Simulation summary

r2SCAN+rVV10 predicts that C<sub>6</sub>H<sub>10</sub>Br<sub>2</sub>HgN<sub>2</sub>S<sub>4</sub> in P-1 has a ΔH<sub>f</sub> of -0.16 eV per atom.